DFT results

At the rev-vdW-DF2 level, an ordered monolayer of the carboxylic acid C7H5F9O2 (R-COOH → RCOO* + ½ H2, R = 1H,1H,2H,2H-perfluorohexyl) on bare Rh(111) surface (packing density 3.22 molecules/nm², 2 per supercell) shows a number of gauche defects in the tails of 0 per cell, a ⟨N_bonds⟩ (molecule–surface) of 2 per molecule and a mean O_ads–Rh_surf bond length of 2.08 angstrom. At the rev-vdW-DF2 level, an ordered monolayer of the thiol C18H38S (R-SH → RS* + H*, R = octadecyl, H* on a surface anion) on bare monoclinic ZrO2(001) (3.73 molecules per nm², 1 per cell) shows a number of gauche defects in the tails of 0 per cell, a ⟨N_bonds⟩ (molecule–surface) of 2 per molecule and a mean S_ads–Zr_surf bond length of 2.79 angstrom.